Computed values

harmonic transition-state theory on RPBE//rev-vdW-DF2 gives AlH2Cp(ads) → AlH2(ads) + C5H5(ads) on Al/Ru-terminated RuAl (110) (remark: only an estimate, as no saddle converged; further bonds break past the saddle) a log10 of the reverse rate constant in s⁻¹ at 300 °C, per site at unit coverages of 7.7 and a log10 of the reaction probability per gas-surface collision at 300 °C of 0.0. harmonic transition-state theory on rev-vdW-DF2 gives the reaction SiH3Cl* → SiH2Cl* + H* on Si-terminated PtSi(011) (axes b < a < c) precovered with 6.3 Cl per nm² (1.58 nm² cell) (remark: this method missed its lab check on clean surfaces' barriers; the surface itself rearranges) a log10 of the reverse rate constant in s⁻¹ at 300 °C, per site at unit coverages of 6.5. harmonic transition-state theory on RPBE//rev-vdW-DF2 predicts that the reaction TiCp2* + H* → Ti(Cp)* + CpH* on Si-terminated C49-TiSi2(021) (axes a < c < b) (remark: the saddle is only one stage's, and another may be higher; DFT didn't follow the whole path) has a log10 of the reverse rate constant in s⁻¹ at 300 °C, per site at unit coverages of -1.5. harmonic transition-state theory on optB88-vdW//rev-vdW-DF2 gives cleavage of SiH2I2* into SiH2I* and I* on CoSi(100) with Co/Si termination and 5.1 preadsorbed I per nm² (1.17 nm² of surface per periodic cell) (remark: the same calculation in rev-vdW-DF2 missed its lab check on clean surfaces' barriers; the layer rearranges into a higher form than its reference, and a lower one may exist; the search may have missed a lower arrangement of the layer; only an estimate, as no saddle converged) a log10 of the reverse rate constant in s⁻¹ at 300 °C, per site at unit coverages of 9.6. harmonic transition-state theory on RPBE//rev-vdW-DF2 gives the reaction SiH4* → SiH3* + H* on Rh(111) precovered with 1.3 hfac per nm² (1.57 nm² cell, hfac: hexafluoroacetylacetonate) (remark: no saddle, as the path falls straight to the products; further bonds break past the saddle) a log10 of the reverse rate constant in s⁻¹ at 300 °C, per site at unit coverages of -3.2 and a log10(reaction probability per collision from the gas) at 300 °C, site blocking by the layer ignored of -1.4. harmonic transition-state theory on r2SCAN+rVV10//rev-vdW-DF2 predicts that dissociation of adsorbed Al(N(CH3)2)2(Cp) into Al(N(CH3)2)(Cp) and N(CH3)2, both adsorbed, on Al-terminated Ni2Al3(10-11) (remark: the same calculation in rev-vdW-DF2 missed its lab check on barriers) has a log10 of the reverse rate constant in s⁻¹ at 300 °C, per site at unit coverages of 2.6 and a log10 of the reaction probability per gas-surface collision at 300 °C of 0.0. harmonic transition-state theory on RPBE//rev-vdW-DF2 predicts that the reaction SiH2I2* → SiH2I* + I* on Si-terminated Mo3Si(110) precovered with 5.9 I per nm² (1.35 nm² of surface per periodic cell) (remark: only an estimate, as no saddle converged) has a log10 of the reverse rate constant in s⁻¹ at 300 °C, per site at unit coverages of 10.8. harmonic transition-state theory on RPBE//rev-vdW-DF2 gives the reaction N2O* → N2* + O* on Mo(110) precovered with 2.3 acac per nm² (1.75 nm² cell, acac: acetylacetonate) (remark: the layer rearranges into a higher form than its reference, and a lower one may exist; the layer has a lower arrangement that the search missed) a log10 of the reverse rate constant in s⁻¹ at 300 °C, per site at unit coverages of -11.7.